amorphous InGaZnO4 (cooled at 3 K/ps), O atom (bonded to 2 In and 1 Zn; 3.34 Å from the defect) at interstitial H (charge -1; as a hydroxyl; nearest metals Zn at 2.3 Å, Zn at 2.5 Å, In at 2.6 Å, In at 2.6 Å and Ga at 3.0 Å) | LAK on r2SCAN geometries (remark: such values missed their lab check; a learned potential made the glass; it may ionize in a larger cell; metals trap two of the electrons, and in HSE06 such forms are almost never as stable as charge +1) | nuclear quadrupole coupling constant C_Q of ¹⁷O 4.43 MHz